DFT results

When P42/nmc-phase Hf0.5Zr0.5O2 (tetragonal) (on a (011) polar-phase template at -3% epitaxial strain, in its own energetically favored orientation, one Hf16Zr16O64 quasirandom configuration) is calculated with LDA (remark: the same calculation in r2SCAN+rVV10 missed its lab check; the tetragonal cell is distorted, and is tetragonal only on average), the energy referenced to the polar Pca21 film is -36.2 meV per formula unit.

When polar orthorhombic (Pca21) HfO2 with Sc on 6.25% of the cation sites and compensating vacancies on 1.56% of the O sites (clamped to the polar phase's (111) plane at 0% biaxial strain, in its own lowest orientation, one quasi-random Hf30Sc2O63 cell) is calculated with r2SCAN+rVV10 (remark: not checked against measurements), the energy referenced to the polar Pca21 film is -0.1 meV per formula unit.

We ran LDA on neodymium-doped ZrO2 in the polar Pca2_1 phase, Nd on 6.25% of cation sites with compensating V_O on 1.56% of O sites (on a (001) polar-phase template at -2% epitaxial strain, in its own energetically favored orientation, one Zr30Nd2O63 quasirandom configuration) (remark: not checked against measurements) and found that its energy referenced to the polar Pca21 film is -23.9 meV per formula unit.